Simulation summary

Within HSE06 + SOC, n-type carriers in CaGa2SnO6 (space group R-3, no. 148) is found to have a Seebeck coefficient at 600 K and a carrier concentration of 1e+18 cm⁻³ of -454 μV/K, a Seebeck coefficient at 600 K and a carrier concentration of 1e+19 cm⁻³ of -260 μV/K and a Seebeck coefficient at 600 K and a carrier concentration of 1e+20 cm⁻³ of -98 μV/K.
N-type carriers in CdSc2S4 thiospinel was studied in HSE06 + SOC, where its Seebeck coefficient at 600 K and a carrier concentration of 1e+18 cm⁻³ equals -434 μV/K, its Seebeck coefficient at 600 K and a carrier concentration of 1e+19 cm⁻³ equals -242 μV/K and its Seebeck coefficient at 600 K and a carrier concentration of 1e+20 cm⁻³ equals -89 μV/K.
Within r²SCAN + SOC, holes in Er2O2S (space group P-3m1) is found to have a Seebeck coefficient at 600 K and a carrier concentration of 1e+18 cm⁻³ of 673 μV/K, a Seebeck coefficient at 600 K and a carrier concentration of 1e+19 cm⁻³ of 475 μV/K, a Seebeck coefficient at 600 K and a carrier concentration of 1e+20 cm⁻³ of 282 μV/K and a Seebeck coefficient at 600 K and a carrier concentration of 1e+21 cm⁻³ of 112 μV/K.
Within r²SCAN + SOC, free holes in Ag2CdSiTe2Se2 (space group Fmm2, no. 42) (remark: The undoped crystal's own electrons and holes change the coefficient by 10 μV/K or more up to 10¹⁸ per cm³ at 600 K and up to 10¹⁹ at 900 K, and the second set's often at heavier doping and lower temperature too. Those values, of which some even have their sign reversed, hang on the gap, and on giving electrons and holes the same relaxation time. r2SCAN usually makes a gap too narrow. HSE06 gives these bands a gap of 0.91 eV) is found to have a Seebeck coefficient at 600 K and a carrier concentration of 1e+18 cm⁻³ of 399 μV/K, a Seebeck coefficient at 600 K and a carrier concentration of 1e+19 cm⁻³ of 439 μV/K, a Seebeck coefficient at 600 K and a carrier concentration of 1e+20 cm⁻³ of 255 μV/K and a Seebeck coefficient at 600 K and a carrier concentration of 1e+21 cm⁻³ of 91 μV/K.
Within HSE06 + SOC, electrons in NbIrSi (space group Pnma) is found to have a Seebeck coefficient at 600 K and a carrier concentration of 1e+18 cm⁻³ of -4 μV/K, a Seebeck coefficient at 600 K and a carrier concentration of 1e+19 cm⁻³ of -4 μV/K, a Seebeck coefficient at 600 K and a carrier concentration of 1e+20 cm⁻³ of -4 μV/K and a Seebeck coefficient at 600 K and a carrier concentration of 1e+21 cm⁻³ of -9 μV/K.
N-type carriers in TlErS2 (space group R-3m, no. 166) was studied in r²SCAN + SOC, where its Seebeck coefficient at 600 K and a carrier concentration of 1e+18 cm⁻³ equals -684 μV/K, its Seebeck coefficient at 600 K and a carrier concentration of 1e+19 cm⁻³ equals -486 μV/K, its Seebeck coefficient at 600 K and a carrier concentration of 1e+20 cm⁻³ equals -290 μV/K and its Seebeck coefficient at 600 K and a carrier concentration of 1e+21 cm⁻³ equals -113 μV/K.
Free holes in Ba2GaTaO6 (space group Fm-3m, no. 225) was studied in r²SCAN + SOC, where its Seebeck coefficient at 600 K and a carrier concentration of 1e+18 cm⁻³ equals 818 μV/K, its Seebeck coefficient at 600 K and a carrier concentration of 1e+19 cm⁻³ equals 620 μV/K, its Seebeck coefficient at 600 K and a carrier concentration of 1e+20 cm⁻³ equals 421 μV/K and its Seebeck coefficient at 600 K and a carrier concentration of 1e+21 cm⁻³ equals 225 μV/K.
N-type carriers in Mg5Se4S (space group Immm, no. 71) was studied in HSE06 + SOC, where its Seebeck coefficient at 600 K and a carrier concentration of 1e+18 cm⁻³ equals -524 μV/K, its Seebeck coefficient at 600 K and a carrier concentration of 1e+19 cm⁻³ equals -327 μV/K and its Seebeck coefficient at 600 K and a carrier concentration of 1e+20 cm⁻³ equals -145 μV/K.
Within r²SCAN + SOC, free holes in TaIrSi (space group Pnma, no. 62) (remark: The undoped crystal's own electrons and holes change the coefficient by 10 μV/K or more up to 10²¹ per cm³ at 300 K, up to 10²¹ at 600 K and up to 10²¹ at 900 K, and the second set's often at heavier doping and lower temperature too. Those values, of which some even have their sign reversed, hang on the overlap, and on giving electrons and holes the same relaxation time. HSE06 gives these bands no gap) is found to have a Seebeck coefficient at 600 K and a carrier concentration of 1e+18 cm⁻³ of -2 μV/K, a Seebeck coefficient at 600 K and a carrier concentration of 1e+19 cm⁻³ of -2 μV/K, a Seebeck coefficient at 600 K and a carrier concentration of 1e+20 cm⁻³ of -2 μV/K and a Seebeck coefficient at 600 K and a carrier concentration of 1e+21 cm⁻³ of 1 μV/K.
Within r²SCAN + SOC, free holes in cubic perovskite AgZnF3 is found to have a Seebeck coefficient at 600 K and a carrier concentration of 1e+18 cm⁻³ of 786 μV/K, a Seebeck coefficient at 600 K and a carrier concentration of 1e+19 cm⁻³ of 588 μV/K, a Seebeck coefficient at 600 K and a carrier concentration of 1e+20 cm⁻³ of 389 μV/K and a Seebeck coefficient at 600 K and a carrier concentration of 1e+21 cm⁻³ of 192 μV/K.
Within r²SCAN + SOC, n-type carriers in Pb2CdO2Cl2 (space group C2/m, no. 12) is found to have a Seebeck coefficient at 600 K and a carrier concentration of 1e+18 cm⁻³ of -578 μV/K, a Seebeck coefficient at 600 K and a carrier concentration of 1e+19 cm⁻³ of -380 μV/K, a Seebeck coefficient at 600 K and a carrier concentration of 1e+20 cm⁻³ of -191 μV/K and a Seebeck coefficient at 600 K and a carrier concentration of 1e+21 cm⁻³ of -47 μV/K.
Within r²SCAN + SOC, electrons in AsSeS (space group C2/m) (remark: The undoped crystal's own electrons and holes change the coefficient by 10 μV/K or more up to 10¹⁹ per cm³ at 600 K and up to 10²⁰ at 900 K, and the second set's often at heavier doping and lower temperature too. Those values hang on the gap, and on giving electrons and holes the same relaxation time. r2SCAN usually makes a gap too narrow. HSE06 gives these bands a gap of 0.69 eV) is found to have a Seebeck coefficient at 600 K and a carrier concentration of 1e+18 cm⁻³ of -72 μV/K, a Seebeck coefficient at 600 K and a carrier concentration of 1e+19 cm⁻³ of -257 μV/K, a Seebeck coefficient at 600 K and a carrier concentration of 1e+20 cm⁻³ of -148 μV/K and a Seebeck coefficient at 600 K and a carrier concentration of 1e+21 cm⁻³ of -54 μV/K.
Within r²SCAN + SOC, n-type carriers in AgBiCr4O14 (space group I4, no. 79) (remark: The electrons are so heavy that they may hop rather than move in bands, which the calculation assumes) is found to have a Seebeck coefficient at 600 K and a carrier concentration of 1e+18 cm⁻³ of -806 μV/K, a Seebeck coefficient at 600 K and a carrier concentration of 1e+19 cm⁻³ of -608 μV/K, a Seebeck coefficient at 600 K and a carrier concentration of 1e+20 cm⁻³ of -410 μV/K and a Seebeck coefficient at 600 K and a carrier concentration of 1e+21 cm⁻³ of -213 μV/K.
N-type carriers in molybdenum sulfoselenide (MoSeS) (space group P-3m1, no. 164) was studied in HSE06 + SOC, where its Seebeck coefficient at 600 K and a carrier concentration of 1e+18 cm⁻³ equals -703 μV/K, its Seebeck coefficient at 600 K and a carrier concentration of 1e+19 cm⁻³ equals -505 μV/K, its Seebeck coefficient at 600 K and a carrier concentration of 1e+20 cm⁻³ equals -310 μV/K and its Seebeck coefficient at 600 K and a carrier concentration of 1e+21 cm⁻³ equals -138 μV/K.
Within r²SCAN + SOC, n-type carriers in CsLi2(OH)3 (space group P21/m, no. 11) is found to have a Seebeck coefficient at 600 K and a carrier concentration of 1e+18 cm⁻³ of -498 μV/K, a Seebeck coefficient at 600 K and a carrier concentration of 1e+19 cm⁻³ of -303 μV/K and a Seebeck coefficient at 600 K and a carrier concentration of 1e+20 cm⁻³ of -128 μV/K.
Within r²SCAN + SOC, electrons in Cd(H2PO3)2·H2O (space group P-1) is found to have a Seebeck coefficient at 600 K and a carrier concentration of 1e+18 cm⁻³ of -676 μV/K, a Seebeck coefficient at 600 K and a carrier concentration of 1e+19 cm⁻³ of -478 μV/K, a Seebeck coefficient at 600 K and a carrier concentration of 1e+20 cm⁻³ of -280 μV/K and a Seebeck coefficient at 600 K and a carrier concentration of 1e+21 cm⁻³ of -89 μV/K.
Within r²SCAN + SOC, electrons in Sc2O2(SeO3) (space group P21/c) is found to have a Seebeck coefficient at 600 K and a carrier concentration of 1e+18 cm⁻³ of -697 μV/K, a Seebeck coefficient at 600 K and a carrier concentration of 1e+19 cm⁻³ of -499 μV/K, a Seebeck coefficient at 600 K and a carrier concentration of 1e+20 cm⁻³ of -303 μV/K and a Seebeck coefficient at 600 K and a carrier concentration of 1e+21 cm⁻³ of -120 μV/K.
N-type carriers in ilmenite-type lithium metaarsenate was studied in r²SCAN + SOC, where its Seebeck coefficient at 600 K and a carrier concentration of 1e+18 cm⁻³ equals -511 μV/K, its Seebeck coefficient at 600 K and a carrier concentration of 1e+19 cm⁻³ equals -315 μV/K and its Seebeck coefficient at 600 K and a carrier concentration of 1e+20 cm⁻³ equals -138 μV/K.
Within HSE06 + SOC, n-type carriers in CaAu2GeSe4 (space group I222, no. 23) is found to have a Seebeck coefficient at 600 K and a carrier concentration of 1e+18 cm⁻³ of -509 μV/K, a Seebeck coefficient at 600 K and a carrier concentration of 1e+19 cm⁻³ of -315 μV/K, a Seebeck coefficient at 600 K and a carrier concentration of 1e+20 cm⁻³ of -146 μV/K and a Seebeck coefficient at 600 K and a carrier concentration of 1e+21 cm⁻³ of -57 μV/K.
Within HSE06 + SOC, holes in LiInO2 (space group I41/amd) is found to have a Seebeck coefficient at 600 K and a carrier concentration of 1e+18 cm⁻³ of 744 μV/K, a Seebeck coefficient at 600 K and a carrier concentration of 1e+19 cm⁻³ of 546 μV/K, a Seebeck coefficient at 600 K and a carrier concentration of 1e+20 cm⁻³ of 349 μV/K and a Seebeck coefficient at 600 K and a carrier concentration of 1e+21 cm⁻³ of 163 μV/K.
Within r²SCAN + SOC, n-type carriers in AgAl3As2Te2 (space group P-4m2, no. 115) (remark: The undoped crystal's own electrons and holes change the coefficient by 10 μV/K or more up to 10¹⁸ per cm³ at 900 K, and the second set's often at heavier doping and lower temperature too. Those values hang on the gap, and on giving electrons and holes the same relaxation time. r2SCAN usually makes a gap too narrow. HSE06 gives these bands a gap of 1.46 eV) is found to have a Seebeck coefficient at 600 K and a carrier concentration of 1e+18 cm⁻³ of -511 μV/K, a Seebeck coefficient at 600 K and a carrier concentration of 1e+19 cm⁻³ of -314 μV/K, a Seebeck coefficient at 600 K and a carrier concentration of 1e+20 cm⁻³ of -135 μV/K and a Seebeck coefficient at 600 K and a carrier concentration of 1e+21 cm⁻³ of -81 μV/K.
Free holes in Sr3Se2S (space group P-3m1, no. 164) was studied in HSE06 + SOC, where its Seebeck coefficient at 600 K and a carrier concentration of 1e+18 cm⁻³ equals 592 μV/K, its Seebeck coefficient at 600 K and a carrier concentration of 1e+19 cm⁻³ equals 395 μV/K, its Seebeck coefficient at 600 K and a carrier concentration of 1e+20 cm⁻³ equals 210 μV/K and its Seebeck coefficient at 600 K and a carrier concentration of 1e+21 cm⁻³ equals 69 μV/K.
Free holes in BaSc2S4 (space group Pnma, no. 62) was studied in r²SCAN + SOC, where its Seebeck coefficient at 600 K and a carrier concentration of 1e+18 cm⁻³ equals 612 μV/K, its Seebeck coefficient at 600 K and a carrier concentration of 1e+19 cm⁻³ equals 415 μV/K, its Seebeck coefficient at 600 K and a carrier concentration of 1e+20 cm⁻³ equals 230 μV/K and its Seebeck coefficient at 600 K and a carrier concentration of 1e+21 cm⁻³ equals 95 μV/K.
N-type carriers in strontium scandate (SrSc2O4) (space group Fd-3m, no. 227) was studied in r²SCAN + SOC, where its Seebeck coefficient at 600 K and a carrier concentration of 1e+18 cm⁻³ equals -636 μV/K, its Seebeck coefficient at 600 K and a carrier concentration of 1e+19 cm⁻³ equals -438 μV/K, its Seebeck coefficient at 600 K and a carrier concentration of 1e+20 cm⁻³ equals -245 μV/K and its Seebeck coefficient at 600 K and a carrier concentration of 1e+21 cm⁻³ equals -88 μV/K.
Within r²SCAN + SOC, free holes in RbDyS2 (space group R-3m, no. 166) is found to have a Seebeck coefficient at 600 K and a carrier concentration of 1e+18 cm⁻³ of 637 μV/K, a Seebeck coefficient at 600 K and a carrier concentration of 1e+19 cm⁻³ of 440 μV/K, a Seebeck coefficient at 600 K and a carrier concentration of 1e+20 cm⁻³ of 252 μV/K and a Seebeck coefficient at 600 K and a carrier concentration of 1e+21 cm⁻³ of 103 μV/K.
Within HSE06 + SOC, free holes in BaGa2SiS6 (space group P1, no. 1) is found to have a Seebeck coefficient at 600 K and a carrier concentration of 1e+18 cm⁻³ of 764 μV/K, a Seebeck coefficient at 600 K and a carrier concentration of 1e+19 cm⁻³ of 566 μV/K, a Seebeck coefficient at 600 K and a carrier concentration of 1e+20 cm⁻³ of 368 μV/K and a Seebeck coefficient at 600 K and a carrier concentration of 1e+21 cm⁻³ of 173 μV/K.
Within HSE06 + SOC, n-type carriers in alpha-strontium metatantalate is found to have a Seebeck coefficient at 600 K and a carrier concentration of 1e+18 cm⁻³ of -640 μV/K, a Seebeck coefficient at 600 K and a carrier concentration of 1e+19 cm⁻³ of -442 μV/K, a Seebeck coefficient at 600 K and a carrier concentration of 1e+20 cm⁻³ of -250 μV/K and a Seebeck coefficient at 600 K and a carrier concentration of 1e+21 cm⁻³ of -101 μV/K.
Within r²SCAN + SOC, free holes in ScInF4 (space group C2/c, no. 15) is found to have a Seebeck coefficient at 600 K and a carrier concentration of 1e+18 cm⁻³ of 644 μV/K, a Seebeck coefficient at 600 K and a carrier concentration of 1e+19 cm⁻³ of 447 μV/K, a Seebeck coefficient at 600 K and a carrier concentration of 1e+20 cm⁻³ of 254 μV/K and a Seebeck coefficient at 600 K and a carrier concentration of 1e+21 cm⁻³ of 88 μV/K.
Within HSE06 + SOC, holes in hexagonal WO3 (space group P6/mmm) is found to have a Seebeck coefficient at 600 K and a carrier concentration of 1e+18 cm⁻³ of 779 μV/K, a Seebeck coefficient at 600 K and a carrier concentration of 1e+19 cm⁻³ of 581 μV/K, a Seebeck coefficient at 600 K and a carrier concentration of 1e+20 cm⁻³ of 383 μV/K and a Seebeck coefficient at 600 K and a carrier concentration of 1e+21 cm⁻³ of 185 μV/K.
N-type carriers in Ag3SnP7 (space group P21/m, no. 11) was studied in HSE06 + SOC, where its Seebeck coefficient at 600 K and a carrier concentration of 1e+18 cm⁻³ equals -580 μV/K, its Seebeck coefficient at 600 K and a carrier concentration of 1e+19 cm⁻³ equals -384 μV/K, its Seebeck coefficient at 600 K and a carrier concentration of 1e+20 cm⁻³ equals -203 μV/K and its Seebeck coefficient at 600 K and a carrier concentration of 1e+21 cm⁻³ equals -64 μV/K.
Within HSE06 + SOC, holes in Ba3Se2S (space group P-3m1) is found to have a Seebeck coefficient at 600 K and a carrier concentration of 1e+18 cm⁻³ of 656 μV/K, a Seebeck coefficient at 600 K and a carrier concentration of 1e+19 cm⁻³ of 459 μV/K, a Seebeck coefficient at 600 K and a carrier concentration of 1e+20 cm⁻³ of 271 μV/K and a Seebeck coefficient at 600 K and a carrier concentration of 1e+21 cm⁻³ of 126 μV/K.
N-type carriers in SrLa2S2F4 (space group I4/mmm, no. 139) was studied in HSE06 + SOC, where its Seebeck coefficient at 600 K and a carrier concentration of 1e+18 cm⁻³ equals -527 μV/K, its Seebeck coefficient at 600 K and a carrier concentration of 1e+19 cm⁻³ equals -331 μV/K and its Seebeck coefficient at 600 K and a carrier concentration of 1e+20 cm⁻³ equals -146 μV/K.